Compound; Symmetry; System; Method; Remark; Highest zone-center phonon [cm⁻¹]
rhombohedral GeO6Sc2Zn; R-3; -; PBEsol; without LO-TO splitting; 681
tetragonal BCoPtY2; P4/mmm; +1.5% biaxial strain in the (110) plane; HSE06; without LO-TO splitting; 647
AlB2-type scandium diboride; P6/mmm; +3% uniaxial strain along [0001]; PBEsol; without LO-TO splitting; 783
monoclinic AsAuTe4; C2/m; at 6 GPa; PBEsol; without LO-TO splitting; 178
cubic LiSnZn; F-43m; -; HSE06; without LO-TO splitting; 396
Cu2GaAlS4; I-42m; -; r2SCAN+D3(BJ)-ATM; without LO-TO splitting; 453
cubic AlCdLaY; F-43m; -; HSE06; without LO-TO splitting; 201
orthorhombic ordered Ga0.8Al0.2P0.8Sb0.2; Imm2; -3% biaxial strain in the (001) plane, other dimensions held; MACE-MPA-0 (machine-learned potential); without LO-TO splitting; 453
rhombohedral SiZn2; R-3m; -; PBEsol; without LO-TO splitting; 387
hexagonal BaPdSn; P63/mmc; -; HSE06; without LO-TO splitting; 169
rhombohedral Co2PdSn4; R-3m; +2.25% biaxial strain in the (0001) plane, other dimensions held; PBEsol; without LO-TO splitting; 194
trigonal CsCu3Se2; P-3m1; -; vdW-DF3-opt2; without LO-TO splitting; 332